Compound & Space group & System & Theory & Remark & Result \\
\hline
an isolated pair of neutral Sc and Cs atoms & - & lowest electronic state found & scalar-relativistic r2SCAN & - & energy of the next electron configuration found above the lowest (1.5 Å apart) 0.03 eV; energy of the next electron configuration found above the lowest (1.6 Å apart) 0.10 eV; energy of the next electron configuration found above the lowest (1.8 Å apart) 0.18 eV; energy of the next electron configuration found above the lowest (2 Å apart) 0.35 eV; energy of the next electron configuration found above the lowest (2.2 Å apart) 0.47 eV; energy of the next electron configuration found above the lowest (2.4 Å apart) 0.50 eV \\
V_O–N complex near the a-Al$_2$O$_3$/a-InGaZnO$_4$ interface & - & 0.4 Å into the amorphous Al2O3 from interface 2 & HISS & one site in one model; a metastable level in HSE06; includes a wider rearrangement of the stack; an unsure charge correction; the same calculation in HSE06 missed its lab check & transition level above valence band of amorphous InGaZnO4 (+4/+3) 2.78 eV \\
WBr$_2$* → WBr* + Br* on the Si-terminated tetragonal WSi$_2$(112) surface & - & - & optB88-vdW//rev-vdW-DF2 & this method puts whole depositions too far uphill & reaction energy (each species adsorbed separately) -0.31 eV \\
elementary step Al(CH$_3$)$_2$* + RhCl(CO)$_2$* → Al(CH$_3$)$_2$Cl* + Rh(CO)$_2$* on Al/Rh-terminated RhAl(110) & - & - & rev-vdW-DF2 & this method missed its lab check & activation barrier from the separately adsorbed reactants 0.30 eV \\
NbAl$_3$ & I4/mmm, #139 & silicon at the niobium position, D022 structure & RPBE + defect scattering theory & not checked against measurements; only the initial slope, as a whole at.% may add far less; may not be converged with the cell's size & residual resistivity in the dilute limit (averaged over directions) 535 μΩ cm per at.% \\
low-density a-InGaZnO$_4$ model with ρ = 5.24 g·cm⁻³ & - & In atom (bonded to 5 O; 3.47 Å from the defect) at interstitial H (charge -1; as a hydroxyl; nearest metals Zn at 2.4 Å, Zn at 2.4 Å, Ga at 2.6 Å, In at 2.9 Å and In at 3.5 Å) & HSE06 on r2SCAN geometries & such values missed their lab check, which had only other elements; a learned potential made the glass; it may ionize in a larger cell; metals trap two of the electrons, and in HSE06 such forms are almost never as stable as charge +1 & quadrupole coupling C_Q of ¹¹⁵In -431 MHz \\
clean (110) surface of molybdenum & - & adsorbed product of the step W(CO)6 → W(CO)5* + CO*, coverage 0.89 per nm² & r2SCAN on r2SCAN+rVV10 geometries & the product may have lower forms & work function with the adsorbate 5.11 eV \\
single Cl adatom on a freestanding 1T-ZrS$_2$ monolayer & - & - & r2SCAN+rVV10 & such values missed their lab check & transition level above valence band (+1/-1) 0.60 eV; transition level below conduction band (+1/-1) 0.94 eV; transition level relative to the vacuum level (+1/-1) -6.20 eV \\